DFT results

When a sheet of WTe2 is calculated with PBEsol, the average in-plane Young's modulus Y2D is 90.94 N/m.

When In4AlGa3N7P (space group Pm) (+3% biaxial strain in the (001) plane) is calculated with GFN1-xTB (tight binding), the elastic strain energy is 10.36 meV per atom and the ⟨σ∥⟩ (tension positive) is 3.415 GPa.

We ran revTPSS on BiSmCuO4 (space group I4mm, tetragonal) and found that its density of states within about 0.2 eV of the Fermi energy is 0.693 states/eV per atom, its spin polarisation near the Fermi level is 86.09 % and its largest atomic spin magnetic moment is 4.890 μ_B.

We ran PBEsol on SiIn (space group I-4m2, tetragonal) (at 2 GPa) and found that its density of states within about 0.2 eV of the Fermi energy is 0.460 states/eV per atom and its mean Fermi velocity ⟨vF⟩ is 10.58 10⁵ m/s.

When Rh2O3(II)-type In2O3 (-1.2% [001] uniaxial strain) is calculated with PBEsol, the elastic strain energy is 1.163 meV per atom and the uniaxial stress σ (positive in tension) is -2.342 GPa.

When cubic Ti2C (biaxially strained by -1.5% in the (001) plane) is calculated with GFN1-xTB (tight binding), the atomic volume is 12.5 Å³ per atom.

When Ge4S2SeTe (space group Pm, monoclinic) is calculated with rev-vdW-DF2, the E_f is -0.25 eV/atom.

When LuAu2In (space group Fm-3m) (+3% biaxial strain in the (001) plane, other dimensions held) is calculated with PBEsol, the density of states within about 0.2 eV of the Fermi energy is 0.427 states/eV per atom and the mean Fermi velocity ⟨vF⟩ is 8.891 10⁵ m/s.